Calculated properties

r2SCAN+rVV10 run on orthorhombic CsCa2Cl5 (Cmmm) finished: volumetric mass density = 2.70 g/cm3, E_compound − E_competing phases = 32 meV/atom, atomization energy per atom = 4.17 eV atom⁻¹
r2SCAN+rVV10 run on monoclinic Cs10Si4Te2Se (Cm) finished: volumetric mass density = 3.89 g/cm3, atomization energy per atom = 2.77 eV atom⁻¹